At the PBEsol level, InGaAlP3 (Imm2) (+3% biaxial strain in the (001) plane, other dimensions held) shows a harmonic mean of the directional hole effective masses of 0.212 mₑ, an energy relative to the unstrained structure of 19.92 meV atom⁻¹ and a mean in-plane stress (negative in compression) of 4.644 GPa.

At the PBEsol level, ordered Zn0.5Cd0.5Ga0.5Al1.5O4 (#160) ((0001) biaxial strain, ε = +0.75%) (remark: doubtful) shows a harmonic mean of the directional hole effective masses of 1.657 mₑ.

According to PBE, ordered Hf0.25Zr0.25Ti0.5O2 (#119) has a harmonic mean of the directional hole effective masses of 3.323 mₑ.

According to LDA, ordered BaZr0.5Ti0.5O3 (#225) has a harmonic mean of the directional hole effective masses of 1.173 mₑ.

According to PBE, thortveitite-type Ge2In2O7 (at p = 3 GPa) (remark: doubtful) has a harmonic mean of the directional hole effective masses of 1.274 mₑ.

At the revPBE+D3(BJ) level, ordered Ba0.25Sr0.75SiN2 (#8) shows a harmonic mean of the directional hole effective masses of 0.824 mₑ.

According to rev-vdW-DF2, ordered ScIn0.5Ga0.5O3 (#164) ((0001) biaxial strain, ε = +1.6%) has a harmonic mean of the directional hole effective masses of 0.644 mₑ.

According to GFN1-xTB (tight binding), W2Mo2S5Se3 (Cm) (+4.5% shear strain between [001] and [010]) has a harmonic mean of the directional hole effective masses of 1.018 mₑ, an energy relative to the unstrained structure of 7.725 meV atom⁻¹ and a shear stress of 3.058 GPa.

At the PBE level, BrCuHgS (#51) ((100) biaxial strain, ε = +3%) (remark: doubtful) shows a harmonic mean of the directional hole effective masses of 2.142 mₑ.

At the vdW-DF-cx level, LaYAl2O6 (P4/mmm) (+0.75% shear strain between [110] and [001]) shows a harmonic mean of the directional hole effective masses of 0.815 mₑ.

According to PBE+D3(BJ), I6ZnZr (#146) (+3% shear deformation between [11-20] and [1-100]) has a harmonic mean of the directional hole effective masses of 0.692 mₑ, an energy relative to the unstrained structure of 0.881 meV atom⁻¹ and a shear stress of 0.257 GPa.

At the LDA level, ordered NaPbCl1.5I1.5 (#115) shows a harmonic mean of the directional hole effective masses of 0.501 mₑ.

At the PBE level, AlInO3 (#167) shows a harmonic mean of the directional hole effective masses of 1.829 mₑ, a shear modulus (VRH average) of 70.84 GPa, a VRH Young's modulus of 187.9 GPa, an elastic constant C11 of 309.2 GPa and an elastic constant C12 of 209.7 GPa.

At the rVV10 level, Br4PbSn (#129) shows a harmonic mean of the directional hole effective masses of 1.051 mₑ.

At the TASK level, AlAs2In2P (#44) (+3% shear deformation between [010] and [001]) shows a harmonic mean of the directional hole effective masses of 0.238 mₑ.

At the LDA level, LaNbO4 (#115) shows a harmonic mean of the directional hole effective masses of 4.695 mₑ.

At the GLLB-SC level, ZrGeO4 (I41/a) (remark: doubtful) shows a harmonic mean of the directional hole effective masses of 1.697 mₑ.

According to revPBE, Ba3Hf2O9Zr (#123) (+1.5% axial strain in the [001] direction) (remark: doubtful) has a harmonic mean of the directional hole effective masses of 1.196 mₑ.

According to PBE, O8Si3Ti (#5) (remark: doubtful) has a harmonic mean of the directional hole effective masses of 2.453 mₑ.

At the rVV10 level, MgSe2Sn (#129) (remark: doubtful: the gap is so narrow that the bands may be inverted) shows a harmonic mean of the directional hole effective masses of 0.341 mₑ.

According to r2SCAN, WMoS4 (Pm) (+0.75% biaxial strain in the (001) plane) has a harmonic mean of the directional hole effective masses of 0.609 mₑ.

According to PBEsol, ordered ZnS0.875Se0.125 (#156) has a harmonic mean of the directional hole effective masses of 0.422 mₑ.

According to PBE, ordered Ge0.5Si2.5N4 (#6) (under biaxial strain of -3.6% in the (001) plane, other dimensions fixed) has a harmonic mean of the directional hole effective masses of 1.440 mₑ, an energy relative to the unstrained structure of 50.52 meV atom⁻¹ and a mean in-plane stress (negative in compression) of -21.67 GPa.

According to LDA, AgInAsI (R3m) (-4.5% biaxial strain in the (11-20) plane, other dimensions held) (remark: doubtful: the gap is so narrow that the bands may be inverted) has a harmonic mean of the directional hole effective masses of 0.075 mₑ.

At the rSCAN level, ordered Ge0.125Si0.875 (#38) ((100) biaxial strain, ε = +0.5%) shows a harmonic mean of the directional hole effective masses of 0.198 mₑ.

According to PBE+D3(BJ), Mo4S3Se3Te2 (Pm) has a harmonic mean of the directional hole effective masses of 1.040 mₑ.

At the PBEsol level, alpha-MgH2 (P42/mnm) (remark: doubtful) shows a harmonic mean of the directional hole effective masses of 0.936 mₑ.

According to PBEsol, HfO6SnSr2 (#123) (remark: doubtful) has a harmonic mean of the directional hole effective masses of 1.273 mₑ.

According to PBEsol, CaF2 (#62) (-1% axial strain in the [010] direction) has a harmonic mean of the directional hole effective masses of 2.133 mₑ, an energy relative to the unstrained structure of 0.443 meV atom⁻¹ and a σ (uniaxial, tension positive) of -1.011 GPa.

At the PBE level, AlNbO4 (P-4m2) (remark: doubtful) shows a harmonic mean of the directional hole effective masses of 1.062 mₑ.

At the r2SCAN level, Cl2F3Na5 (#166) (at p = 3 GPa) shows a harmonic mean of the directional hole effective masses of 1.179 mₑ.

According to r2SCAN, NaCl-type BrNa (at p = 1.5 GPa) has a harmonic mean of the directional hole effective masses of 0.974 mₑ and a temperature of fusion (T_fus) of 1258 K. Measurements on BrNa (Fm-3m) at ambient pressure find a melting point of 750 °C.